Simulation summary

When AgCuPtF6 (space group P42nm) is calculated with HSE06, the calculated Eg is 1.3 eV.

When monoclinic NpLa2Na3S6 (space group C2/m, monoclinic) is calculated with HSE06, the calculated Eg is 2.1 eV.